Q: What does r²SCAN give for ruthenium-99 Mössbauer spectra of Al5 Mn1 Ru4 [P4/mmm, tetragonal]?
A: The ⟨δ⟩ relative to Ru metal is -0.41 mm/s.

Q: What does r²SCAN give for Al14 V1 [P42/mnm, tetragonal]?
A: The CIELAB lightness L* is 91, the a* is 0.00, the color parameter b* is -2 and the C*ab is 2.

Q: What does r2SCAN+rVV10 give for InS (indium monosulfide) [C2/m, monoclinic]?
A: The electric field gradient Vzz at In is -17.3 ×10²¹ V/m², the quadrupole asymmetry parameter for indium is 0.29, the magnitude of CQ(In) is 323 MHz, the highest nuclear quadrupole resonance frequency of indium is 53.4 MHz, the electric field gradient Vzz at S is -3.13 ×10²¹ V/m² and the quadrupole asymmetry parameter for sulfur is 0.38.

Task: estimate the r2SCAN+rVV10 result for CdZnSe2 [I-42d].
Answer: elastic tensor component C11 78.4 GPa, elastic tensor component C12 52.8 GPa, elastic tensor component C13 52.3 GPa, elastic tensor component C33 74.2 GPa, elastic tensor component C44 30.0 GPa and elastic tensor component C66 29.6 GPa